Task: estimate the r²SCAN+rVV10 result for a surface Ti atom (bonded to 5 N, and to C of the adsorbate; 0.1 Å below the adsorbate-free surface's top heavy atom) beside intact adsorbed AlMe2Cl on clean (100)-oriented TiN surface (coverage 0.86 per nm²).
Answer: shortest Ti–N bond length 2.05 angstrom, longest Ti-N bond distance 2.21 angstrom and length of the Ti-C bond to the adsorbed species 2.65 angstrom